Computed values

hexagonal lanthana [P-3m1], H_i center, q = +1 / r2SCAN (remark: such values missed their lab check, which had only other elements) / initial-state La 3d core-level binding-energy shift relative to the perfect crystal, averaged over 2 atoms 2.4 Å from the defect center: 0.04 eV / La 3d E_B(defective) − E_B(pristine) in the initial-state picture for an atom 2.9 Å from the defect centre: 0.22 eV / La 3d E_B(defective) − E_B(pristine) in the initial-state picture for an atom 3.0 Å from the defect centre: 0.15 eV / initial-state La 3d core-level binding-energy shift relative to the perfect crystal, averaged over 2 atoms 3.5 Å from the defect center: 0.16 eV / La 3d E_B(defective) − E_B(pristine) in the initial-state picture for an atom 4.0 Å from the defect centre: 0.28 eV / La 3d E_B(defective) − E_B(pristine) in the initial-state picture for an atom 4.2 Å from the defect centre: 0.22 eV